Task: estimate the ωB97M-V/SMD//B3LYP-D4 with 12 explicit outer waters plus a DLPNO-CCSD(T) correction found without them result for the reaction [Au(NO$_{3}$)(H$_{2}$O)$_{3}$]²⁺ ⇌ [Au(NO$_{3}$)(OH)(H$_{2}$O)$_{2}$]⁺ + H⁺ in aqueous solution (ligand, in any protonation state: nitrate) (remark: the same calculation in ωB97M-V/SMD missed its lab check; the method's mean absolute error on like measurements is 1.9 log units).
Answer: pK_a at 25 °C -3.6

Q: What does PBEsol ΔSCF on r²SCAN+rVV10 geometries give for a surface Hf atom (bonded to 3 O and 4 F, and to F of the adsorbate; 2.0 Å below the adsorbate-free surface's top heavy atom) beside reacted SF4 (split into F3S (with no bond to the surface) and F (on Hf)) on fluorinated monoclinic HfO$_{2}$($\bar{1}$11) surface (18.3 F/nm²) (surface coverage 0.76 nm⁻²) (remark: its lab check passed, but had no case like this; the surface is metastable, as it has a lower form; its calibration, in a metal, may not carry over; other products may be lower; less sure for a transition metal in a compound)?
A: The Hf 4f7/2 core-level binding energy (CLBE, from the surface's pre-adsorption vacuum level, aligned to one measured peak) is 24.30 eV.

Q: What does r²SCAN ΔSCF give for amorphous indium-zinc oxide (1:3 In:Zn) (defect-free quenched configuration #6) (remark: such values missed their lab check; a learned potential made the glass)?
A: The change in the mean O 1s − In 3d binding energy difference relative to crystalline In$_{2}$O$_{3}$ is -0.10 eV and the change in the mean O 1s − Zn 2p binding energy difference relative to crystalline ZnO is -0.47 eV.

Task: estimate the rev-vdW-DF2//r²SCAN+rVV10 result for the reaction Cl(g) → Cl(surface) on initially bare Au(111), after adsorbing 13.7 Cl per nm² (0.87 nm² cell) (remark: r2SCAN+rVV10 missed its lab check; a rebuilt layer, which a real surface needn't reach).
Answer: integral reaction energy at this coverage, averaged from zero coverage -2.15 eV

Q: What does r²SCAN give for an O atom (bonded to 2 In and 1 Ga; 2.52 Å from the defect) at an O vacancy with one H 3.9 Å away (charge -1; as H on metal; the missing O was bonded to 2 In and 1 Zn; the metals nearest to the vacant site are Ga at 1.1 Å, Zn at 1.8 Å, Zn at 2.0 Å, In at 3.3 Å and Zn at 3.4 Å) in amorphous indium gallium zinc oxide with an atomic ratio of In:Ga:Zn = 3:1:1 (remark: such values missed their lab check; a learned potential made the glass; it may ionize in a larger cell; metals trap two of the electrons, and in HSE06 such forms are almost never as stable as charge +1)?
A: The ¹⁷O quadrupole coupling constant (C_Q) is 5.24 MHz and the asymmetry parameter η of the electric field gradient tensor is 0.62.

Task: estimate the HISS + one-dimensional multiphonon theory with HSE06 coupling result for the Vac$_{Si}$–H$_{i}$ pair in 4H-SiC (P6$_{3}$mc) (at a hexagonal (h) Si lattice site, total spin moment 1 μB in the 0 charge state and 2 μB in the -1 charge state) (remark: may be a broken-symmetry spin state; the spin is unsure; other routes probably dominate; such values missed their lab check badly, and real capture can be far faster).
Answer: direct multiphonon hole capture cross-section at 300 K, charge state -1 1.6e-21 cm²

Q: What does r²SCAN+rVV10 give for Zn_2 cluster on TiN(111) with NH at 100% of the next-layer N sites (most stable configuration found, no reaction with the surface) (remark: this method missed its lab check; an idealized termination)?
A: The energy gain per atom on clustering of isolated adatoms (positive if clustering is favorable) is 0.06 eV, the single-atom removal energy, referenced to an isolated adatom on the surface is 0.13 eV, the energy per metal atom referenced to the bulk phase of the metal is 1.41 eV and the energy released per atom on forming the adsorbed cluster from free gas-phase atoms (positive if exothermic) is 0.27 eV.

Task: estimate the rev-vdW-DF2 with HSE06 band edges result for the Se$_{O}$ defect in alpha-BeO (Δμ$_{i}$ = 0 for all elements, relative to the elemental phases) (remark: not converged with the cell's size; not checked against measurements).
Answer: energy of defect formation with the Fermi level at the gap centre 8.96 eV and favored charge state for the Fermi level at the gap center 0.00 e

Q: What does rev-vdW-DF2 with HSE06 band edges give for the Ru$_{i}$ defect in Ga$_{7}$AlAs$_{8}$ (F$\bar{4}$3m) (chemically ordered alloy, elemental reservoirs (Δμ$_{i}$ = 0 for all species)) (remark: a lower state may be missing; not checked against measurements)?
A: The energy of defect formation with the Fermi level at the gap centre is 2.94 eV and the favored charge state for the Fermi level at the gap center is 1 e.

Task: estimate the harmonic transition-state theory on RPBE//rev-vdW-DF2 result for cleavage of SiH$_{2}$I$_{2}$* into SiH$_{2}$I* + I* on a CoSi$_{2}$(111) slab terminated by Si and pre-covered by 1.8 PF$_{3}$ per nm² (1.12 nm² of surface per periodic cell) (remark: the reactant is unbound in this method, so this means little).
Answer: log10(k$_{f}$/s⁻¹) at 200 °C 5.8, log10(k$_{f}$/s⁻¹) at 300 °C 6.9 and log10(k$_{f}$/s⁻¹) at 400 °C 7.7

Task: estimate the r²SCAN result for an In atom (bonded to 6 O at 2.17 to 2.45 Å) in amorphous indium-zinc oxide (1:1 In:Zn) (defect-free quenched configuration #5) (remark: such values missed their lab check, which had only other elements; a learned potential made the glass).
Answer: ¹¹⁵In quadrupole coupling C_Q (eQV_zz/h) -119 MHz and asymmetry parameter η of the electric field gradient tensor 0.88

Task: estimate the r²SCAN+rVV10 result for the band of the Si-O stretch of O bonded to Hf and Si (mixed with the O-C stretch of CH2 bonded to C and O; one mode per cell) at the reacting site after the step O-H* + Hf(OEt)4 → O-Hf(OEt)3* + EtOH on α-cristobalite SiO2(101) with 4.9 single silanols per nm² (1.6 nm² cell) (remark: not checked against measurements; the product may have lower forms).
Answer: absolute IR intensity A per cell (E-field perpendicular to the surface) 270 km/mol

Q: What does PBEsol give for a supported Re_6 cluster on a single layer of MoS$_{2}$ (most stable configuration found, no reaction with the surface) (remark: the same calculation in r2SCAN+rVV10 missed its lab check; the intact adatom is only metastable; the program warned about an electronic state)?
A: The single-atom removal energy, referenced to an isolated adatom on the surface is 4.16 eV.

Q: What does ωB97M-V//ωB97X-D3(BJ) give for the gas-phase dissociative electron attachment e⁻ + YCl3(NMe3) → YCl3⁻ + NMe3 (remark: not checked against measurements)?
A: The thermochemical threshold at 0 K is 0.29 eV.

Q: What does PBEsol ΔSCF on r²SCAN+rVV10 geometries give for a C atom (bonded to 2 H, N and C; one of 6 alike) of intact adsorbed Ta(NtBu)(NEt2)3 on bare β-Si3N4(0001) (coverage 0.67 per nm²) (remark: not checked against measurements; the surface is metastable, as it has a lower form)?
A: The core-level C 1s binding-energy shift (relative to C bonded to 2 H, N and C in gaseous Ta(NtBu)(NEt2)3, a mean over 6 such atoms) is 0.84 eV.

Q: What does r²SCAN molecular dynamics give for the recoil ejection of Si(NH2) from the surface of a-Si$_{2}$N$_{2}$O with 1.7 NH$_{2}$/nm², 3.4 OH/nm² and 3.4 NH/nm² (outward-normal kick to Si(NH$_{2}$) (2× Si-O, 1× Si-N surface bonds, Si at −2.33 Å relative to the highest atom), 1.18 nm² cell area, 0 K, one trajectory, 21.56 eV recoil) (remark: a learned potential made the glass)?
A: The restoring force on Si(NH$_{2}$) at 5.59 fs is 10.32 eV/Å, the restoring force on Si(NH$_{2}$) at 11.47 fs is 12.07 eV/Å, the restoring force on Si(NH$_{2}$) at 19.14 fs is 6.12 eV/Å, the restoring force on Si(NH$_{2}$) at 29.23 fs is 3.34 eV/Å, the restoring force on Si(NH$_{2}$) at 39.73 fs is 2.19 eV/Å and the restoring force on Si(NH$_{2}$) at 51.73 fs is 1.59 eV/Å.